Calculated properties

With DFT (r2SCAN), we obtain for LaMgAsO [P4/nmm, no. 129] a ρ_calc of 5.16 g cm⁻³, a decomposition energy ΔEd (compound minus competing phases) of 146 meV atom⁻¹ and an atomisation energy per atom of 5.10 eV atom⁻¹. Measurements on MnCl2 (hexagonal, R-3m) find a density of 2.98 g/cm³ (298 K). Calculations on manganous chloride (MnCl2) [Fd-3m, no. 227] with r²SCAN+U+rVV10 yield a ρ_calc of 3.00 g cm⁻³ and a decomposition energy ΔEd (compound minus competing phases) of -520 meV atom⁻¹. Calculations on PtC2O2Cl2 [Pma2, no. 28] with rev-vdW-DF2 yield a ρ_calc of 3.25 g cm⁻³ and a decomposition energy ΔEd (compound minus competing phases) of 159 meV atom⁻¹. Calculations on Li2BaSiS4 [I-42m] with DFT (PBEsol) yield a ρ_calc of 3.00 g cm⁻³ and a decomposition energy ΔEd (compound minus competing phases) of -15 meV atom⁻¹. Calculations on KHgCl3 [Pnma, no. 62] with r²SCAN+rVV10 yield a ρ_calc of 4.42 g cm⁻³, a decomposition energy ΔEd (compound minus competing phases) of -18 meV atom⁻¹ and an atomisation energy per atom of 2.58 eV atom⁻¹. Calculations on CsBaLaTe7 [Cmcm, no. 63] with rev-vdW-DF2 yield a ρ_calc of 5.79 g cm⁻³, a decomposition energy ΔEd (compound minus competing phases) of 81 meV atom⁻¹ and a N(EF) of 0.26 per eV per atom. Calculations on Sr2Fe2O5 [Pbam, no. 55] with DFT (r2SCAN) yield a ρ_calc of 5.28 g cm⁻³, a decomposition energy ΔEd (compound minus competing phases) of -5 meV atom⁻¹ and an atomisation energy per atom of 5.39 eV atom⁻¹. With DFT (r2SCAN), we obtain for Sc3Hf4Ir4Pt3Sb7 [R3m, no. 160] a ρ_calc of 11.48 g cm⁻³, a decomposition energy ΔEd (compound minus competing phases) of 8 meV atom⁻¹ and an atomisation energy per atom of 5.95 eV atom⁻¹. With DFT (r2SCAN), we obtain for Rb2AsTe2 [C2/m] a ρ_calc of 3.92 g cm⁻³, a decomposition energy ΔEd (compound minus competing phases) of 51 meV atom⁻¹ and an atomisation energy per atom of 2.58 eV atom⁻¹. With DFT (PBEsol), we obtain for BaCuGe [P63/mmc, no. 194] a ρ_calc of 6.05 g cm⁻³, a decomposition energy ΔEd (compound minus competing phases) of 76 meV atom⁻¹ and a N(EF) of 0.77 per eV per atom. With DFT (r2SCAN), we obtain for YScZrB6 [P6mm, no. 183] a ρ_calc of 4.96 g cm⁻³, a decomposition energy ΔEd (compound minus competing phases) of 13 meV atom⁻¹ and a N(EF) of 0.25 per eV per atom. Calculations on Pt2ZrO4 [I41/a] with DFT (r2SCAN) yield a ρ_calc of 11.39 g cm⁻³, a decomposition energy ΔEd (compound minus competing phases) of 178 meV atom⁻¹, an atomisation energy per atom of 5.77 eV atom⁻¹ and a N(EF) of 0.11 per eV per atom. With r²SCAN+U, we obtain for Li5CuO3 [Pm, no. 6] (NSP calculation) a ρ_calc of 3.12 g cm⁻³. With DFT (r2SCAN), we obtain for La4Zn2O [I4/mmm] a ρ_calc of 6.18 g cm⁻³, a decomposition energy ΔEd (compound minus competing phases) of 40 meV atom⁻¹, an atomisation energy per atom of 4.11 eV atom⁻¹ and a N(EF) of 0.41 per eV per atom. With r²SCAN+rVV10, we obtain for MgSi2B2 [P-3m1] a ρ_calc of 2.83 g cm⁻³, an atomisation energy per atom of 4.83 eV atom⁻¹ and a N(EF) of 0.036 per eV per atom. In the lab, Cu3ScSe3 (trigonal, Cu2Gd2/3Se2 type) shows a density of 6.34 g/cm³ (X-ray). With r²SCAN+rVV10, we obtain for Cu3ScSe3 [R-3, no. 148] a ρ_calc of 6.17 g cm⁻³, a decomposition energy ΔEd (compound minus competing phases) of 23 meV atom⁻¹ and an atomisation energy per atom of 4.31 eV atom⁻¹. Calculations on AgPdAuO4 [Pmc21, no. 26] with DFT (r2SCAN) yield a ρ_calc of 7.46 g cm⁻³, a decomposition energy ΔEd (compound minus competing phases) of 55 meV atom⁻¹ and an atomisation energy per atom of 3.39 eV atom⁻¹. With r²SCAN+rVV10, we obtain for GaAl3Sb4 [P-43m] a ρ_calc of 4.56 g cm⁻³, a decomposition energy ΔEd (compound minus competing phases) of 3 meV atom⁻¹ and an atomisation energy per atom of 3.40 eV atom⁻¹. Calculations on PrZn3P3 [P63/mmc, no. 194] with DFT (r2SCAN) yield a ρ_calc of 5.05 g cm⁻³ and a decomposition energy ΔEd (compound minus competing phases) of -22 meV atom⁻¹. Calculations on TiNb2WO8 [C2/m, no. 12] with optB86b-vdW yield a ρ_calc of 6.64 g cm⁻³ and a N(EF) of 0.55 per eV per atom. Calculations on PbNiO2 [C2/c, no. 15] with r²SCAN+U yield a ρ_calc of 6.92 g cm⁻³ and a decomposition energy ΔEd (compound minus competing phases) of 236 meV atom⁻¹. With r²SCAN+rVV10, we obtain for SnPo [P63/mmc] a ρ_calc of 7.94 g cm⁻³, a decomposition energy ΔEd (compound minus competing phases) of 53 meV atom⁻¹, an atomisation energy per atom of 3.05 eV atom⁻¹ and a N(EF) of 0.22 per eV per atom. Calculations on Li2InO [P-3m1] with DFT (r2SCAN) yield a ρ_calc of 4.65 g cm⁻³, a decomposition energy ΔEd (compound minus competing phases) of 53 meV atom⁻¹, an atomisation energy per atom of 3.52 eV atom⁻¹ and a N(EF) of 0.11 per eV per atom. With r²SCAN+rVV10, we obtain for Ga2Al4Sb3As3 [C2, no. 5] a ρ_calc of 4.52 g cm⁻³ and an atomisation energy per atom of 3.59 eV atom⁻¹.